| Compound | Symmetry | Functional | Result |
|---|---|---|---|
| Ca2Y2Pd3 | R-3m | r²SCAN | mean Bader basin volume (Ca) 16.6 Å³; mean Bader basin volume (Y) 17.0 Å³; mean Bader basin volume (Pd) 34.5 Å³ |
| AgHfVO5 | C2/c | r2SCAN shifted to the HSE06 gap | refractive index at long wavelengths 2.08; electronic permittivity 4.33; refractive index at 589 nm 2.15; birefringence at long wavelengths 0.077; birefringence at 589 nm 0.094; Abbe number 19 |
| LaZn2Ga4 | Cmmm | r²SCAN | reflectance (450 nm) 68 %; reflectance (550 nm) 69 %; reflectance (633 nm) 73 %; reflectance (650 nm) 74 % |
| Sc2AsBrCl | P3m1 | r2SCAN+rVV10 | formation energy -1.93 eV/atom |
| ordered Cu3Ga0.75Al0.25 | P4/mmm | r²SCAN | permittivity at 633 nm (ε1) -9.4; permittivity at 633 nm (ε2) 9.0 |
| ScZr5In3 | P63/mcm | r²SCAN | field gradient Vzz (Sc) 0.97 ×10²¹ V/m²; field gradient's asymmetry (Sc) 0.00; quadrupole coupling size (Sc) 5.16 MHz; highest NQR line (Sc) 1.10 MHz; field gradient Vzz (In) 2.05 ×10²¹ V/m²; field gradient's asymmetry (In) 0.29 |
| La8NiAg2 | C2/m | r²SCAN | nearest neighbours (La–Ni) 2.97 Å; nearest neighbours (La–Ag) 3.07 Å |
| K3AcNp2Te6 | C2/m | r2SCAN+rVV10 | electron density of states mass 0.82 m_e; effective density of conduction states at 300 K 1.9e+19 per cm³; distance to the next conduction band of its spin 0.10 eV; distance to the conduction bottom of the other spin 0.32 eV; hole mass 0.90 m_e; hole density of states mass 0.64 m_e |
| Ni9PdSb2 | P4/mmm | r²SCAN | nearest neighbours (Ni–Ni) 2.55 Å; nearest neighbours (Ni–Pd) 2.55 Å; nearest neighbours (Ni–Sb) 2.58 Å |
| Ca2Pt4Sn3Sb | P-4m2 | r²SCAN | electrons per atom (filled shells, Pt 5d) 9.2; band centre from the Fermi level (filled shells, Pt 5d) -3.62 eV; electrons per atom (filled shells, Sn 5s) 1.5; band centre from the Fermi level (filled shells, Sn 5s) -7.91 eV; electrons per atom (filled shells, Sn 5p) 2.9; band centre from the Fermi level (filled shells, Sn 5p) -3.56 eV |
| rubidium ditungstate | Pbam | r²SCAN | nearest neighbours (W–O) 1.76 Å; nearest neighbours (Rb–O) 2.77 Å |
| KHg2VBr8 | P-1 | r2SCAN+rVV10 shifted to the HSE06 gap | theoretical onset above band gap 0.05 eV; onset of direct absorption at 10 per μm 3.81 eV; direct absorption at 589 nm 0.00 per μm; efficiency of an ideal solar cell 0.5 μm thick by direct absorption 4.4 % |
| CoNbTe5 | Cmcm | r2SCAN+rVV10 | states at the Fermi level per eV per atom of its element (Co 3d) 0.57; states at the Fermi level per eV per atom of its element (Nb 4d) 0.46; states at the Fermi level per eV per atom of its element (Te 5s) 0.010; states at the Fermi level per eV per atom of its element (Te 5p) 0.34 |
| Ti8PdCu3 | P4/mmm | r²SCAN | width of hyperbolic range 0.00 eV; mean interband ε2 from 800 to 2500 nm 41 |
| Ba2OSe | Cmc21 | r2SCAN with spin–orbit coupling | valence spin splitting 13 meV; valence spin splitting coefficient α 0.17 eV Å; conduction spin splitting 0.00 meV |
| Ca3Zn2 | P42/mnm | r²SCAN | absorption of a small sphere in water (400 to 700 nm) 43 μm²/μm³; absorption of a small sphere in water (700 to 1350 nm) 4.2 μm²/μm³ |
| GaSbO3 | Pcca | r²SCAN | distance to the next valence band 0.09 eV |
| CuCoP2O7 | P1 | r2SCAN+U | electron density of states mass 12 m_e; effective density of conduction states at 300 K 1.1e+21 per cm³; distance to the next conduction band of its spin 2.31 eV; hole mass 7.9 m_e; hole density of states mass 10 m_e; effective density of valence states at 300 K 8.4e+20 per cm³ |
| RbAlAs2O7 | P-1 | r²SCAN | elastic constant (C24) 17.8 GPa; elastic constant (C25) -4.9 GPa; elastic constant (C26) -19.1 GPa; elastic constant (C34) 16.2 GPa; elastic constant (C35) -16.6 GPa; elastic constant (C36) -9.4 GPa |
| K3BaCe2O6 | C2/m | r2SCAN+U | mean Bader basin volume (K) 20.1 Å³; mean Bader basin volume (Ba) 24.1 Å³; mean Bader basin volume (Ce) 17.4 Å³; mean Bader basin volume (O) 17.0 Å³ |
| NiAu2AlO6 | C2/c | r2SCAN+U | elastic constant (C46) 22.8 GPa |
| Li2Ba3I8 | C2/m | r2SCAN+rVV10 | field gradient Vzz (Li) 0.076 ×10²¹ V/m²; field gradient's asymmetry (Li) 0.34; quadrupole coupling size (Li) 0.073 MHz; highest NQR line (Li) 0.037 MHz |
| Sn3SeS2 | P-3m1 | r2SCAN+rVV10 | bulk modulus 59 GPa |
| Ti8Sn2C3N3 | P-3m1 | r²SCAN | states at the Fermi level 0.34 per eV per atom |